Simulation summary

r2SCAN+rVV10 gives single Na atom on freestanding graphene containing a C monovacancy at 4% biaxial tension (where it lands) (remark: the spin state depends on the k-mesh) a Na magnetic moment (Hirshfeld) of 0.02 μB and a spin moment of the whole cell (N↑ − N↓) of 1 μB.